According to DFT-r2SCAN, MnTaHf (No. 74) has an unscreened Drude plasma frequency ħω_p of 3.55 eV, a minimum unscreened plasma energy over polarizations of 3.02 eV, a lowest plasmon frequency of 19.08 eV, a solar absorptance of an opaque sample of 41 %, a visible transmittance T_vis at a film thickness of 10 nm of 15 % and a hyperbolic window width of 0.00 eV.

According to DFT-r2SCAN, Sn₃AgSr (No. 107) has an unscreened Drude plasma frequency ħω_p of 4.94 eV, a minimum unscreened plasma energy over polarizations of 2.13 eV, a lowest plasmon frequency of 11.70 eV, a solar absorptance of an opaque sample of 39 %, a visible transmittance T_vis at a film thickness of 10 nm of 19 % and a hyperbolic window width of 0.00 eV.

At the DFT-r2SCAN level, Zn₆Ag₅Pd (No. 71) shows an unscreened Drude plasma frequency ħω_p of 8.55 eV, a minimum unscreened plasma energy over polarizations of 8.06 eV, a −ε_1/ε_2 at 633 nm of 7.5, a solar absorptance of an opaque sample of 16 %, a visible transmittance T_vis at a film thickness of 10 nm of 61 % and a hyperbolic window width of 0.00 eV.

According to r2SCAN+rVV10, In₂LaSb₂ (No. 63) has an unscreened Drude plasma frequency ħω_p of 4.37 eV, a minimum unscreened plasma energy over polarizations of 1.28 eV, a lowest plasmon frequency of 12.81 eV, a solar absorptance of an opaque sample of 36 %, a visible transmittance T_vis at a film thickness of 10 nm of 16 % and a hyperbolic window width of 0.14 eV.

According to DFT-r2SCAN, In₃Pd₂Y (No. 71) has an unscreened Drude plasma frequency ħω_p of 4.44 eV, a minimum unscreened plasma energy over polarizations of 3.45 eV, a lowest plasmon frequency of 12.22 eV, a −ε_1/ε_2 at 633 nm of 0.46, a solar absorptance of an opaque sample of 36 % and a visible transmittance T_vis at a film thickness of 10 nm of 25 %.

At the DFT-r2SCAN level, PtNi₂Co (No. 119) shows an unscreened Drude plasma frequency ħω_p of 5.93 eV, a minimum unscreened plasma energy over polarizations of 5.78 eV, a −ε_1/ε_2 at 633 nm of 0.34, a solar absorptance of an opaque sample of 30 %, a visible transmittance T_vis at a film thickness of 10 nm of 15 % and a hyperbolic window width of 0.00 eV.

At the DFT-r2SCAN level, V₃C₂As (No. 194) shows an unscreened Drude plasma frequency ħω_p of 4.36 eV, a minimum unscreened plasma energy over polarizations of 3.99 eV, a lowest plasmon frequency of 23.35 eV, a −ε_1/ε_2 at 633 nm of 0.49, a solar absorptance of an opaque sample of 39 % and a visible transmittance T_vis at a film thickness of 10 nm of 33 %.

According to DFT-r2SCAN, Pt₂Pd₆Zr (No. 12) has an unscreened Drude plasma frequency ħω_p of 3.64 eV, a minimum unscreened plasma energy over polarizations of 3.21 eV, a lowest plasmon frequency of 8.53 eV, a −ε_1/ε_2 at 633 nm of 0.42, a solar absorptance of an opaque sample of 34 % and a visible transmittance T_vis at a film thickness of 10 nm of 21 %.

According to DFT-r2SCAN, ZnAu₆Y₂ (No. 164) has an unscreened Drude plasma frequency ħω_p of 5.15 eV, a minimum unscreened plasma energy over polarizations of 4.91 eV, a lowest plasmon frequency of 11.17 eV, a −ε_1/ε_2 at 633 nm of 1.1, a solar absorptance of an opaque sample of 29 % and a visible transmittance T_vis at a film thickness of 10 nm of 33 %.

According to DFT-r2SCAN, Y2Mn2C3 (C2/m) has an unscreened Drude plasma frequency ħω_p of 2.88 eV, a minimum unscreened plasma energy over polarizations of 1.70 eV, a lowest plasmon frequency of 17.23 eV, a solar absorptance of an opaque sample of 51 %, a visible transmittance T_vis at a film thickness of 10 nm of 31 % and a hyperbolic window width of 0.00 eV.

At the DFT-r2SCAN level, GaAuSr (No. 194) shows an unscreened Drude plasma frequency ħω_p of 5.54 eV, a minimum unscreened plasma energy over polarizations of 5.02 eV, a lowest plasmon frequency of 3.42 eV, a transparency window width above the plasmon energy of 0.06 eV, a −ε_1/ε_2 at 633 nm of 0.83 and a solar absorptance of an opaque sample of 32 %.

According to DFT-r2SCAN, NbLuB₄ (No. 191) has an unscreened Drude plasma frequency ħω_p of 4.50 eV, a minimum unscreened plasma energy over polarizations of 3.55 eV, a lowest plasmon frequency of 21.35 eV, a solar absorptance of an opaque sample of 45 %, a visible transmittance T_vis at a film thickness of 10 nm of 22 % and a hyperbolic window width of 0.00 eV.